Simulation summary

Ag7AuAl6 in Amm2 by SevenNet-0 (machine-learned potential) (remark: doubtful: the cell and its end members may not have kept one structure) → ΔE_mix vs. I4/mmm Au4Al3 and I4/mmm Ag4Al3 -3.485 meV per atom